{"formula": "amorphous 2:1:1 indium-gallium-zinc oxide", "case": "O atom (bonded to 1 In, 1 Ga and 1 Zn; 2.46 Å from the defect) at an O vacancy holding two H (charge +2; as one H on metal and a hydroxyl; the missing O was bonded to 3 In and 1 Zn; nearest metals Zn at 1.8 Å, In at 2.1 Å, In at 2.4 Å, In at 2.4 Å and Ga at 3.8 Å)", "xc": "r2SCAN", "remark": "not checked against measurements; a learned potential made the glass; without the cell's charged background, about 0.2 eV higher per unit of positive charge; with the core hole its sign may differ", "initial-state O 1s binding energy relative to the average for oxygen in the defect-free film [eV]": -0.02, "change in the atom's initial-state O 1s binding energy on introducing the defect [eV]": 0.20}
{"formula": "amorphous 5:1:3 indium-gallium-zinc oxide", "case": "O atom (bonded to 3 In; 3.31 Å from the defect) at an O vacancy holding one H (charge +1; as H on metal; the missing O was bonded to 3 In and 1 Zn; nearest metals In at 2.0 Å, In at 2.4 Å, In at 2.5 Å, Zn at 2.9 Å and In at 3.4 Å)", "xc": "r2SCAN", "remark": "not checked against measurements; a learned potential made the glass; the structure isn't a minimum in HSE06; without the cell's charged background, about 0.2 eV higher per unit of positive charge; with the core hole its sign may differ", "initial-state O 1s binding energy relative to the average for oxygen in the defect-free film [eV]": -0.27, "change in the atom's initial-state O 1s binding energy on introducing the defect [eV]": 0.10}
{"formula": "amorphous oxide of In and Zn in the atomic ratio 1:3", "case": "O atom (bonded to 1 In and 3 Zn; 2.95 Å from the defect) at an O vacancy holding one H (charge +1; as H on metal; the missing O was bonded to 1 In and 3 Zn; nearest metals Zn at 1.7 Å, In at 2.1 Å, Zn at 2.2 Å, Zn at 2.5 Å and Zn at 3.1 Å)", "xc": "r2SCAN", "remark": "not checked against measurements; a learned potential made the glass; without the cell's charged background, about 0.2 eV higher per unit of positive charge; with the core hole its sign may differ", "initial-state O 1s binding energy relative to the average for oxygen in the defect-free film [eV]": 0.01, "change in the atom's initial-state O 1s binding energy on introducing the defect [eV]": 0.01}
{"formula": "amorphous 1:1:4 indium-gallium-zinc oxide", "case": "O atom (bonded to 1 Ga and 3 Zn; 3.04 Å from the defect) at an O vacancy (charge 0; the missing O was bonded to 1 Ga and 3 Zn; nearest metals Zn at 1.5 Å, Ga at 1.6 Å, Zn at 2.2 Å, Zn at 2.6 Å and Zn at 2.8 Å)", "xc": "r2SCAN", "remark": "not checked against measurements; a learned potential made the glass; includes a lasting rearrangement of the glass; with the core hole its sign may differ", "initial-state O 1s binding energy relative to the average for oxygen in the defect-free film [eV]": -0.16, "change in the atom's initial-state O 1s binding energy on introducing the defect [eV]": -0.04}
{"formula": "a-InGaZnO4 (low density, 5.24 g/cc)", "case": "O atom (bonded to 1 Ga and 2 Zn; 3.77 Å from the defect) at interstitial H (charge -1; as a hydroxyl; nearest metals Ga at 2.4 Å, Zn at 2.5 Å, Zn at 2.5 Å, In at 2.6 Å and In at 3.1 Å)", "xc": "r2SCAN", "remark": "not checked against measurements; a learned potential made the glass; metals trap two of the electrons, and in HSE06 such forms are almost never as stable as charge +1; includes a lasting rearrangement of the glass; without the cell's charged background, about 0.2 eV higher per unit of positive charge; with the core hole its sign may differ", "initial-state O 1s binding energy relative to the average for oxygen in the defect-free film [eV]": -0.53, "change in the atom's initial-state O 1s binding energy on introducing the defect [eV]": -0.15}
{"formula": "amorphous In-Ga-Zn oxide (In:Ga:Zn = 1:3:2)", "case": "O atom (bonded to 1 Ga and 3 Zn; 3.99 Å from the defect) at interstitial H (charge -1; as a hydroxyl; nearest metals Ga at 2.5 Å, Zn at 2.5 Å, Ga at 2.6 Å, In at 3.0 Å and Zn at 3.4 Å)", "xc": "r2SCAN", "remark": "not checked against measurements; a learned potential made the glass; metals trap two of the electrons, and in HSE06 such forms are almost never as stable as charge +1; without the cell's charged background, about 0.2 eV higher per unit of positive charge; with the core hole its sign may differ", "initial-state O 1s binding energy relative to the average for oxygen in the defect-free film [eV]": 0.56, "change in the atom's initial-state O 1s binding energy on introducing the defect [eV]": 0.01}
{"formula": "amorphous 1:2:1 indium-gallium-zinc oxide", "case": "O atom (bonded to 3 In; to 3 In and 1 Ga without the defect; 3.99 Å from the defect) at an O vacancy holding one H (charge +1; as H on metal; the missing O was bonded to 3 In and 1 Ga; nearest metals In at 1.9 Å, In at 2.5 Å, In at 2.6 Å, Ga at 2.7 Å and Zn at 3.0 Å)", "xc": "r2SCAN", "remark": "not checked against measurements; a learned potential made the glass; includes a lasting rearrangement of the glass; without the cell's charged background, about 0.2 eV higher per unit of positive charge; with the core hole its sign may differ", "initial-state O 1s binding energy relative to the average for oxygen in the defect-free film [eV]": -0.57, "change in the atom's initial-state O 1s binding energy on introducing the defect [eV]": -0.42}
{"formula": "amorphous oxide of In and Ga in the atomic ratio 1:1", "case": "O atom (of a hydroxyl; neighbours Ga at 2.04 Å (which has 5 O), In at 2.09 Å (6 O); H at 0.982 Å; 0.98 Å from the defect) at interstitial H (charge +1; as a hydroxyl; nearest metals In at 2.7 Å, Ga at 2.7 Å, In at 2.7 Å, Ga at 2.8 Å and In at 2.9 Å)", "xc": "r2SCAN", "remark": "not checked against measurements; a learned potential made the glass; includes a lasting rearrangement of the glass; without the cell's charged background, about 0.2 eV higher per unit of positive charge; with the core hole its sign may differ", "initial-state O 1s binding energy relative to the average for oxygen in the defect-free film [eV]": -0.06, "change in the atom's initial-state O 1s binding energy on introducing the defect [eV]": 0.32}
{"formula": "amorphous 1:1:2 indium-gallium-zinc oxide", "case": "O atom (bonded to 1 In, 1 Ga and 1 Zn; 3.11 Å from the defect) at an O vacancy holding one H (charge +1; as H on metal; the missing O was bonded to 1 In, 1 Ga and 2 Zn; nearest metals In at 2.0 Å, Zn at 2.3 Å, Zn at 2.4 Å, Ga at 2.7 Å and Zn at 3.5 Å)", "xc": "r2SCAN", "remark": "not checked against measurements; a learned potential made the glass; includes a lasting rearrangement of the glass; without the cell's charged background, about 0.2 eV higher per unit of positive charge; with the core hole its sign may differ", "initial-state O 1s binding energy relative to the average for oxygen in the defect-free film [eV]": 0.17, "change in the atom's initial-state O 1s binding energy on introducing the defect [eV]": -0.19}
{"formula": "amorphous oxide of In and Zn in the atomic ratio 5:1", "case": "O atom (bonded to 3 In; 3.15 Å from the defect) at an O vacancy (charge 0; the missing O was bonded to 4 In; nearest metals In at 2.1 Å, In at 2.2 Å, In at 2.6 Å, In at 2.7 Å and Zn at 3.3 Å)", "xc": "r2SCAN", "remark": "not checked against measurements; a learned potential made the glass; the structure isn't a minimum in HSE06; with the core hole its sign may differ", "initial-state O 1s binding energy relative to the average for oxygen in the defect-free film [eV]": 0.24, "change in the atom's initial-state O 1s binding energy on introducing the defect [eV]": 0.18}
{"formula": "amorphous 10:1:1 indium-gallium-zinc oxide", "case": "O atom (bonded to 4 In; 3.01 Å from the defect) at interstitial H (charge -1; as H on metal; nearest metals In at 1.9 Å, In at 2.2 Å, In at 2.6 Å, In at 3.2 Å and In at 3.3 Å)", "xc": "r2SCAN", "remark": "not checked against measurements; a learned potential made the glass; usually not the lowest form at this charge; without the cell's charged background, about 0.2 eV higher per unit of positive charge; with the core hole its sign may differ", "initial-state O 1s binding energy relative to the average for oxygen in the defect-free film [eV]": 0.23, "change in the atom's initial-state O 1s binding energy on introducing the defect [eV]": -0.06}
{"formula": "amorphous In-Ga oxide (In:Ga = 2:1)", "case": "O atom (bonded to 2 In and 1 Ga; to 3 In and 1 Ga without the defect; 1.77 Å from the defect) at an O vacancy (charge +2; the missing O was bonded to 3 In and 1 Ga; nearest metals In at 2.1 Å, Ga at 2.1 Å, In at 2.4 Å, In at 2.7 Å and Ga at 3.1 Å)", "xc": "r2SCAN", "remark": "not checked against measurements; a learned potential made the glass; without the cell's charged background, about 0.2 eV higher per unit of positive charge; with the core hole its sign may differ", "initial-state O 1s binding energy relative to the average for oxygen in the defect-free film [eV]": 0.20, "change in the atom's initial-state O 1s binding energy on introducing the defect [eV]": 0.28}